Relaxed structures from a DFT study of a vacancy of As in BAs (F-43m)

They can include metastable forms, forms that only their symmetry keeps from distorting, and reference structures, such as a clean host or a free molecule. Many lattices were held, and may come from another functional. Learned potentials proposed many of the starting structures, and made any amorphous part.

A supercell with the defect (107 As and 108 B atoms, charge +1), relaxed in r2SCAN:
215
Lattice="0 14.3535 0 -14.3535 0 0 0 0 14.3535" pbc="T T T"
B -9.567 0.001 -0.001
B -7.176 2.392 -0.001
B -2.39 2.399 0.002
B -4.784 4.785 0
B 0 4.787 -0.001
B -11.961 7.177 -0.001
B -2.392 7.176 0
B -9.569 9.569 0
B -0.002 9.564 0.002
B -11.954 11.963 0.002
B -7.178 11.961 -0.001
B -4.79 14.352 0.002
As -13.166 1.187 1.213
As -8.372 1.196 1.195
As -3.575 1.184 1.181
As -10.765 3.588 1.198
As -5.98 3.587 1.193
As -1.196 3.592 1.196
As -13.157 5.981 1.195
As -8.373 5.98 1.194
As -3.589 5.981 1.196
As -10.766 8.373 1.193
As -5.981 8.372 1.198
As -1.196 8.37 1.196
As -13.169 10.778 1.181
As -8.373 10.764 1.196
As -3.578 10.776 1.211
As -10.761 13.158 1.196
As -5.984 13.157 1.196
B -7.178 0 2.392
B -9.568 2.392 2.391
B -4.785 2.393 2.397
B -0.001 2.398 2.389
B -11.961 4.785 2.391
B -7.176 4.785 2.394
B -2.392 4.786 2.391
B -9.569 7.177 2.394
B -4.784 7.177 2.392
B 0 7.176 2.392
B -11.96 9.568 2.397
B -7.177 9.569 2.392
B -2.39 9.564 2.391
B -9.567 11.962 2.392
B -4.791 11.963 2.39
B -11.954 14.352 2.39
B -2.48 0.087 2.48
B -14.266 11.875 2.479
As -10.763 1.198 3.59
As -5.98 1.194 3.587
As -1.181 1.184 3.575
As -13.156 3.589 3.589
As -8.373 3.588 3.588
As -3.586 3.587 3.586
As -10.765 5.98 3.588
As -5.981 5.98 3.588
As -1.196 5.981 3.589
As -13.16 8.374 3.587
As -8.373 8.372 3.588
As -3.59 8.372 3.59
As -10.767 10.767 3.586
As -5.981 10.763 3.59
As -1.211 10.777 3.577
As -3.579 13.142 3.577
As -13.169 13.173 3.575
As -8.373 13.157 3.589
B -9.569 0 4.784
B -4.787 0.003 4.787
B -11.961 2.392 4.784
B -7.177 2.392 4.785
B -2.397 2.394 4.785
B -9.569 4.785 4.785
B -4.785 4.784 4.785
B 0 4.785 4.783
B -11.961 7.177 4.785
B -7.177 7.177 4.785
B -2.392 7.177 4.784
B -14.35 9.567 4.786
B -9.569 9.569 4.785
B -4.785 9.568 4.785
B -11.96 11.957 4.785
B -7.177 11.961 4.784
B -2.39 11.963 4.79
B -0.002 14.352 4.789
As -13.157 1.196 5.981
As -8.373 1.196 5.981
As -3.587 1.193 5.979
As -10.765 3.588 5.98
As -5.981 3.588 5.98
As -1.193 3.588 5.98
As -13.158 5.981 5.981
As -8.373 5.981 5.981
As -3.589 5.98 5.981
As -10.766 8.373 5.98
As -5.982 8.372 5.981
As -1.199 8.373 5.981
As -13.16 10.767 5.979
As -8.373 10.765 5.981
As -3.59 10.763 5.981
As -10.766 13.16 5.98
As -5.981 13.155 5.981
As -1.196 13.158 5.983
B -11.962 0 7.176
B -7.177 0.001 7.176
B -2.392 0 7.178
B -9.569 2.392 7.177
B -4.785 2.392 7.177
B 0 2.392 7.176
B -11.961 4.785 7.177
B -7.177 4.785 7.177
B -2.394 4.785 7.176
B -9.569 7.177 7.176
B -4.785 7.177 7.177
B 0.001 7.178 7.176
B -11.961 9.569 7.177
B -7.177 9.568 7.177
B -2.392 9.569 7.177
B -9.569 11.959 7.176
B -4.784 11.961 7.177
B 0 11.962 7.178
As -10.765 1.196 8.373
As -5.981 1.196 8.372
As -1.196 1.196 8.372
As -13.158 3.588 8.373
As -8.373 3.588 8.373
As -3.588 3.588 8.373
As -10.765 5.981 8.373
As -5.981 5.981 8.372
As -1.195 5.981 8.373
As -13.158 8.373 8.373
As -8.373 8.372 8.372
As -3.589 8.373 8.373
As -10.766 10.765 8.374
As -5.981 10.765 8.373
As -1.196 10.765 8.373
As -13.158 13.158 8.372
As -8.373 13.159 8.373
As -3.589 13.157 8.372
B -9.569 0.001 9.569
B -4.784 0 9.568
B 0 0 9.567
B -11.961 2.393 9.568
B -7.177 2.393 9.569
B -2.391 2.392 9.568
B -9.569 4.785 9.568
B -4.785 4.785 9.568
B 0.001 4.785 9.569
B -11.961 7.177 9.569
B -7.177 7.177 9.568
B -2.394 7.177 9.569
B -9.569 9.568 9.568
B -4.785 9.569 9.569
B 0 9.57 9.569
B -11.962 11.962 9.569
B -7.176 11.959 9.569
B -2.392 11.962 9.567
As -13.159 1.194 10.766
As -8.373 1.196 10.765
As -3.59 1.198 10.763
As -10.765 3.588 10.765
As -5.981 3.588 10.765
As -1.199 3.588 10.765
As -13.158 5.981 10.765
As -8.373 5.981 10.765
As -3.588 5.98 10.765
As -10.765 8.373 10.765
As -5.98 8.373 10.766
As -1.193 8.373 10.766
As -13.156 10.764 10.765
As -8.374 10.765 10.765
As -3.586 10.767 10.766
As -10.765 13.155 10.765
As -5.981 13.16 10.766
As -1.196 13.158 10.762
B -11.958 0.005 11.958
B -7.176 0 11.961
B -2.391 -0.001 11.954
B -14.349 2.395 11.958
B -9.568 2.393 11.96
B -4.784 2.392 11.961
B -11.96 4.785 11.96
B -7.177 4.785 11.961
B -2.391 4.785 11.961
B -9.569 7.177 11.961
B -4.785 7.177 11.961
B 0 7.177 11.961
B -11.962 9.569 11.961
B -7.177 9.569 11.961
B -2.397 9.569 11.96
B -9.568 11.962 11.961
B -4.786 11.957 11.96
B -0.002 11.964 11.956
As -10.765 1.194 13.159
As -5.981 1.196 13.157
As -1.213 1.187 13.166
As -13.159 3.588 13.159
As -8.373 3.588 13.157
As -3.589 3.589 13.156
As -10.765 5.98 13.157
As -5.981 5.981 13.158
As -1.196 5.981 13.157
As -13.157 8.372 13.157
As -8.373 8.372 13.158
As -3.587 8.374 13.16
As -10.764 10.763 13.156
As -5.98 10.767 13.16
As -1.182 10.779 13.171
As -13.166 13.14 13.167
As -8.372 13.158 13.157
As -3.575 13.173 13.17
B -14.256 0.098 14.256
B -11.958 2.395 14.348
B -2.48 11.875 14.267
B -9.569 4.784 14.352
B -7.176 7.177 14.352
B -4.787 9.567 14.35
